Calculated properties

crystal; space group; system; theory; result
C1 In1 Zr2; R-3m; spin-orbit: if heavy; r2SCAN; r2SCAN resistivity of a square wire of width 8 nm at 300 K, including any spin-orbit correction 22.8 micro-ohm cm
Nb1 Sb2 Ti5; P-4m2; -; r2SCAN+rVV10; "maximum local magnetic moment 0.64 μB; Js 0.36 T; magnitude of the spin polarisation P at the Fermi energy 10 %; energy change from FM to the most stable non-FM ordering 18 meV per magnetic atom"
Cu2 La2 O5; Pnma; -; r2SCAN+U; theoretical minimum direct energy gap 1.47 eV
CsRbHfWB2O9; C2; -; r2SCAN; "high-frequency dielectric constant ε∞ 2.62; min ω_opt(Γ) 21 1/cm; highest Γ-point phonon frequency including LO–TO splitting 1435 1/cm"
Cu2 O4 Sn1 Zn1; C2/m; temperature: 600, bands: hse06, doping: 21; Boltzmann transport at a constant relaxation time (r2SCAN's bands fitted to HSE06's, with spin-orbit coupling); "peak thermoelectric power factor (PF) for electrons at 600 K with a constant relaxation time of 10 fs 7.8 μW/(cm K²); peak thermoelectric power factor (PF) for electrons along the most favorable axis at 600 K with a constant relaxation time of 10 fs 7.9 μW/(cm K²); peak σS² along the most favorable axis relative to σS² along the least favorable axis at equal n-type doping (600 K) 1.0; thermopower at 600 K for hole doping of 10²¹ cm⁻³ within the constant scattering time approximation 229 μV/K; inertial (conductivity) effective mass at 10²¹ holes/cm³ and 600 K 2.25 mₑ; Fermi surface complexity factor at a hole concentration of 10²¹ cm⁻³ and 600 K 4.5"
Cs2 Cu1 S1 Te3 V1; Pca2₁; -; HSE06; "theoretical minimum direct energy gap 1.60 eV; theoretical band gap with SOC 1.56 eV"
Cs3 I2 Li1 Mg1 Se2; I-4m2; -; HSE06; theoretical bandgap 4.0 eV
Ba1 Bi1 K1 O7 U1; Ama2; -; Boltzmann equation in r2SCAN; "off-diagonal share of the lattice thermal conductivity at 300 K from r2SCAN Boltzmann transport 16.23 %; κph anisotropy ratio (max/min, 300 K, r2SCAN-BTE) 1.59; r2SCAN BTE phonon thermal conductivity κph in the direction of poorest heat conduction at 300 K 1.91 W/m-K; r2SCAN BTE mode-averaged phonon linewidth normalized by frequency at 300 K 3.06 %; direction-averaged lattice contribution to the thermal conductivity at 300 K from Boltzmann transport theory at the r2SCAN level 2.52 W/m-K"
HfTi3; P63/mmc; -; r2SCAN; "shear modulus 53 GPa; Young's modulus of elasticity 138 GPa"
Hf2 Ni1; I4/mcm; -; r2SCAN; "volumetric mass density 12.98 g/cm^3; decomposition energy ΔEd (compound minus competing phases) 13 meV/atom; cohesive energy 6.11 eV atom⁻¹; D(EF) 0.65 per eV per atom"
Mg3TaON3; R3m; -; r2SCAN; "dh 13.5 pC/N; algebraically smallest principal piezoelectric strain constant under a polar-axis field 4.2 pC/N; maximum shear-mode piezoelectric charge coefficient 96.4 pC/N; k²_max (thickness-shear mode) 55.8 %"
Ca2 O9 Pb1 Zr3; Pnma; -; HSE06; theoretical minimum direct energy gap 4.52 eV
O12 Si3 W2; P1; -; an optimally tuned hybrid with spin-orbit coupling; theoretical bandgap 4.1 eV
Al15 Mg5 O3; P4/mmm; -; r2SCAN; E_form -0.7 eV atom⁻¹
O3 Pt1 Zn1; R-3; -; r2SCAN; B0 182 GPa
B1 N1 Te3; P321; -; r2SCAN+rVV10; "volumetric mass density 5.47 g/cm^3; decomposition energy ΔEd (compound minus competing phases) 65 meV/atom; cohesive energy 4.22 eV atom⁻¹"